First-principles data

We ran RPBE on r²SCAN+rVV10 geometries on a short-circuited RuO2(100)/Hf0.5Zr0.5O2(001)/RuO2(100) capacitor with a polar Pca2_1 film and O-terminated electrodes (8 cation planes thick, ordered alloy, rutile RuO2 strained to fit the film, abrupt single-domain model, polarization counted from cubic fluorite, with 1/2 O removed and 1/2 N added for each outermost cation at its top interface, polarized away from the top interface) (remark: the same calculation in HSE06 missed its lab check; an electrode reconstructed; sensitive to spin) and found that its electron barrier height for polarization directed away from the interface is 2.61 eV, its electron SBH at the interface on the head side of the polarization vector is 1.72 eV, its hole barrier height for polarization directed away from the interface is 1.52 eV and its hole injection barrier at the electrode to which the polarization points is 2.41 eV. When a short-circuited TiN(111)/Hf0.5Zr0.5O2(001)/TiN(111) capacitor with a polar Pca2_1 film and Ti-terminated electrodes (8-cation-plane film, ordered alloy, TiN (rock salt) strained in-plane to the film, abrupt interfaces, single domain, P referenced to cubic fluorite, Ta replacing the metal in the electrode's interfacial plane at the top interface, P pointing away from the top interface) is calculated with spin-polarized r²SCAN+rVV10 on geometries relaxed without spin (remark: the same calculation in HSE06 missed its lab check; the film became distorted at an interface), the electron barrier height for polarization directed away from the interface is 0.97 eV, the electron SBH at the interface on the head side of the polarization vector is 0.38 eV, the hole barrier height for polarization directed away from the interface is 3.60 eV and the hole injection barrier at the electrode to which the polarization points is 4.20 eV. We ran PBEsol with a finer k-mesh on r²SCAN+rVV10 geometries on a wurtzite-structured Al0.75Y0.25N(0001) thin film with zirconium-terminated ZrB2(0001) top and bottom electrodes shorted together (single-domain ordered alloy film of 8 cation planes, less abundant cation in zigzag chains, atomically sharp contacts to AlB2-type ZrB2 strained to the film) (remark: the same calculation in HSE06 missed its lab check; the electrode is strained by up to 5.6%; carriers spilled into the film in r2SCAN+rVV10, so barriers and fields reflect a pinned band edge, not the interface) and found that its electron barrier height for polarization directed away from the interface is -0.70 eV, its electron SBH at the interface on the head side of the polarization vector is 1.19 eV, its hole barrier height for polarization directed away from the interface is 3.41 eV and its hole injection barrier at the electrode to which the polarization points is 1.52 eV. When a shorted metal-ferroelectric-metal structure of Pca2_1 ZrO2(111) with Ru(0001) as top and bottom electrodes (6 cation planes thick, hcp Ru strained to fit the film, abrupt single-domain model, polarization counted from cubic fluorite, with 1 O removed for each outermost cation at its top interface, polarized away from the top interface) is calculated with TASK on r²SCAN+rVV10 geometries (remark: the same calculation in HSE06 missed its lab check), the electron barrier height for polarization directed away from the interface is 1.70 eV, the electron SBH at the interface on the head side of the polarization vector is 2.15 eV, the hole barrier height for polarization directed away from the interface is 3.38 eV and the hole injection barrier at the electrode to which the polarization points is 2.92 eV.